Simulation summary

Calculations on K3NdV2O8 (P21/m, #11) with DFT (r2SCAN) (remark: has imaginary modes; without LO-TO splitting) yield an ω_max(Γ) of 921 1/cm.

With r²SCAN+rVV10, we obtain for BiAlCl6 (P21/c, #14) a mean on-site force constant Φ_ii of Bi of 143 N/m, a mean on-site force constant Φ_ii of Al of 261 N/m and a mean on-site force constant Φ_ii of Cl of 88 N/m.

Calculations on holes in the valence band of La3ZnAlS7 (P63, #173) with r²SCAN+SOC yield a S at carrier concentration 1e+18 cm⁻³ and T = 300 K of 550 μV K⁻¹, a S at carrier concentration 1e+19 cm⁻³ and T = 300 K of 355 μV K⁻¹, a S at carrier concentration 1e+20 cm⁻³ and T = 300 K of 179 μV K⁻¹ and a S at carrier concentration 1e+21 cm⁻³ and T = 300 K of 64 μV K⁻¹.

With DFT (r2SCAN), we obtain for ZnP2 (Pna21, #33) (remark: without LO-TO splitting) an ω_max(Γ) of 474 1/cm.

Calculations on LaCoSeO6 (P312) with r²SCAN+U yield a r.m.s. amplitude of thermal vibration of La along the c-axis at T = 298 K of 0.062 Å, a root-mean-square displacement of lanthanum perpendicular to the c axis at 298 K of 0.082 Å, a r.m.s. amplitude of thermal vibration of Co along the c-axis at T = 298 K of 0.067 Å, a root-mean-square displacement of cobalt perpendicular to the c axis at 298 K of 0.056 Å, a r.m.s. amplitude of thermal vibration of Se along the c-axis at T = 298 K of 0.063 Å and a root-mean-square displacement of selenium perpendicular to the c axis at 298 K of 0.056 Å.

Calculations on ScTeS (Cmcm, #63) with DFT (r2SCAN) yield a resistivity temperature coefficient α at 300 K of 0.36 % per K, a ρ(77 K) of 5.7 μΩ-cm, an electrical resistivity ρ at 300 K of a 8 nm wire oriented along the most favourable of the three axes of 16 μΩ-cm, an electronic mean free path λ at T = 300 K weighted by contribution to the current of 7.2 nm, a transport relaxation time τ_tr (Drude model, 300 K) of 10 fs and an electronic part of the thermal conductivity at 300 K derived from the electrical resistivity via the W–F law of 20 W/(m K).

With HSE06+SOC, we obtain for RhSi (P21/c, #14) an intrinsic carrier conc. (T = 300 K) of 1.7e+20 per cm³, an intrinsic carrier conc. (T = 600 K) of 1.9e+20 per cm³ and an intrinsic carrier conc. (T = 900 K) of 2.4e+20 per cm³.

Calculations on Cu4P3Se4 (P-1, #2) with DFT (r2SCAN) yield a one-dimensional r.m.s. amplitude of vibration of copper atoms at 0 K of 0.057 Å, a one-dimensional r.m.s. amplitude of vibration of phosphorus atoms at 0 K of 0.048 Å and a one-dimensional r.m.s. amplitude of vibration of selenium atoms at 0 K of 0.044 Å.

With r²SCAN+U, we obtain for NaFe(SeO4)2 (C2/m, #12) a one-dimensional r.m.s. amplitude of vibration of sodium atoms at 0 K of 0.075 Å, a one-dimensional r.m.s. amplitude of vibration of iron atoms at 0 K of 0.042 Å, a one-dimensional r.m.s. amplitude of vibration of selenium atoms at 0 K of 0.037 Å and a one-dimensional r.m.s. amplitude of vibration of oxygen atoms at 0 K of 0.064 Å.

Calculations on Zn2TiON2 (Cmc21) with DFT (r2SCAN) (remark: signs depend on the cell's orientation) yield an electronic contribution to the Pockels coefficient r33 of -2.68 pm/V, an electronic contribution to the Pockels coefficient r51 of 1.13 pm/V, an electronic contribution to the Pockels coefficient r13 of 0.90 pm/V, an electronic contribution to the Pockels coefficient r42 of 0.30 pm/V and an electronic contribution to the Pockels coefficient r23 of 0.30 pm/V.

With DFT (r2SCAN), we obtain for double perovskite La2MgTiO6 (at 600 K) a frequency at 50% cumulative lattice thermal conductivity for 100 nm grains of 65 1/cm and a frequency at 90% cumulative lattice thermal conductivity for 100 nm grains of 361 1/cm.

Calculations on zinc blende BeSe (at 600 K) with DFT (r2SCAN) yield a force from third-order IFCs as % of that from second-order IFCs at classical thermal displacements of 22, a percentage contribution of four-phonon processes to the scattering of heat-carrying phonons of 23 and an off-diagonal contribution to lattice thermal conductivity in percent of 0.00.